Compound & Space group & System & Functional & Result \\
\hline
NiCu & Pm$\bar{3}$m, #221 & - & r2SCAN-L & volume per atom 11.2 A^3/atom \\
Cu$_{2}$MnHfS$_{4}$ & I$\bar{4}$2m, #121 & +2% (010) biaxial strain & PET-OMat-S (machine-learned potential) & strain energy E$_{s}$ 5.176 meV atom⁻¹; mean in-plane stress σ$_{∥}$ (positive = tensile) 2.057 GPa \\
CuNbSe$_{3}$ & C2/m, #12 & - & r2SCAN meta-GGA & average Se-site bond length (first coordination sphere) 2.472 Å \\
CdSn$_{2}$Se$_{3}$ & I4/mmm, #139 & - & MACE-MPA-0 (machine-learned potential) & ΔE$_{f}$ -0.45 eV atom⁻¹ \\
CaFeIrGe2 & F222 & F222 order & PET-OMat-S (machine-learned potential) & bulk modulus 104 GPa \\
δ-tungsten mononitride & - & +2.25% shear deformation between [0001] and [1$\bar{1}$00] & WC & DOS near E$_{F}$ (about ±0.2 eV) 0.514 states/eV per atom; mean carrier speed at the Fermi energy 7.002 10⁵ m/s \\
MgPb$_{4}$S$_{3}$Se$_{2}$ & I4/mmm, #139 & - & r2SCAN meta-GGA & hole conductivity effective mass (directional harmonic mean) 0.197 m0 \\
Lu2Co3NiSi4 & Ibam & Ibam order with 25% unlike pairs & r2SCAN meta-GGA & crystallographic density D$_{x}$ 8.299 g/cm³; average nearest-neighbor distance 2.380 Å; a-axis lattice constant 9.617 Å; unit-cell parameter b 10.74 Å; lattice parameter c 5.405 Å \\